F-doped Σ5 (210)[001] symmetric tilt grain boundary in fcc Cu, solute in place of Cu, solute density per area 7.0 nm⁻²
functional: PBEsol + Landauer transport
remark: the same calculation in r2SCAN missed its lab check on pure metals' clean boundaries; the solute changed the boundary's structure
impurity-induced excess boundary resistance (resistance × area): 1.2 fΩ m²
RA: 1.34 fΩ m²
mean reflection coefficient for electrons: 60.9 %
ballistic Landauer conductance per unit area: 0.4545 ×10¹⁵ S/m²

Si at the Σ9 (114)[1-10] symmetric tilt grain boundary in bcc Mo, substituting for Mo, 2.37 solute atoms per nm²
functional: LAK + Landauer transport
remark: the same calculation in r2SCAN missed its lab check on pure metals' clean boundaries; may not be converged
impurity-induced excess boundary resistance (resistance × area): -0.053 fΩ m²
RA: 0.903 fΩ m²
mean reflection coefficient for electrons: 51.7 %
ballistic Landauer conductance per unit area: 0.5724 ×10¹⁵ S/m²